VOBrI, isolated sheet, on the lattice of NbOBrI
functional: HSE06
electron affinity (EA): 4.34 eV

Al2SeS, sheet
functional: HSEsol
electron affinity (EA): 3.86 eV

GaTe, isolated sheet
functional: PBE+D4
electron affinity (EA): 3.77 eV

SnBiSbTe4, isolated sheet
functional: r2SCAN
remark: doubtful
electron affinity (EA): 4.30 eV

WSSe, isolated sheet
functional: HSEsol
remark: doubtful
electron affinity (EA): 3.87 eV

GeSSe, isolated sheet, +1% biaxial strain in its plane
functional: PBE
remark: doubtful
electron affinity (EA): 5.99 eV

GeTe, sheet
functional: rev-vdW-DF2
electron affinity (EA): 3.44 eV

WSe2, isolated sheet, +2% biaxial strain in its plane
functional: PBEsol
electron affinity (EA): 3.80 eV

SnO, isolated sheet, +4.8% uniaxial strain along a shortest lattice vector
functional: r2SCAN
electron affinity (EA): 2.33 eV

ZrS2, isolated sheet, -2% biaxial strain in its plane
functional: PBE
electron affinity (EA): 5.37 eV

HfSSe, sheet
functional: rSCAN
remark: doubtful
electron affinity (EA): 4.96 eV

InGaSe3, isolated sheet
functional: PBE
remark: doubtful
electron affinity (EA): 5.78 eV

HfNBr, isolated sheet
functional: PBE0@PBE
electron affinity (EA): 3.14 eV

ordered Hf0.5Zr0.5Se2, isolated sheet
functional: r2SCAN
electron affinity (EA): 5.07 eV

Ge2SbScSe5, isolated sheet
functional: HSE06
remark: doubtful
electron affinity (EA): 3.98 eV

BiSbSeTe2, sheet
functional: PBE+D3(BJ)
remark: doubtful
electron affinity (EA): 4.54 eV